Task: estimate the LDA on r²SCAN+rVV10 geometries result for a slab model of the tetragonal HfO2 (100) surface (P42/nmc, free-standing, 8 cation layers) (indexed in a 3.6 × 3.6 × 5.2 Å basis, double-sided HF adsorption, 1 per side per 37 Å² cell) (remark: not checked against measurements).
Answer: energy of the uncleaved crystal above the bulk monoclinic phase (space group P21/c) 114.6 meV per cation

Task: estimate the r²SCAN on r²SCAN+rVV10 geometries result for a free-standing (001) film of 2 cation layers cut from tetragonal (P42/nmc) Hf0.5Zr0.5O2 (indexed on a 3.6 × 3.6 × 5.2 Å cell, Hf and Zr in alternate planes, with 2 H2O taken up on each face per 26 Å² cell) (remark: not checked against measurements).
Answer: energy of the uncleaved crystal above the bulk monoclinic phase (space group P21/c) 113.7 meV per cation

Q: What does HSE06 on r²SCAN+rVV10 geometries give for an isolated slab with 5 metal-atom layers built from bulk non-polar Pbcn ZrO2 in the (001) orientation (pristine surface, indexed using lattice parameters 5.0, 5.6 and 5.2 Å) (remark: not checked against measurements)?
A: The energy of the uncleaved crystal above the bulk monoclinic phase (space group P21/c) is 112.1 meV per cation.